When tetragonal As2 Ba1 Ir1 Ni1 (100) (#119) (t_film = 8.0 Å) is calculated with HSE06 hybrid DFT (remark: doubtful), the work function is 3.36 eV.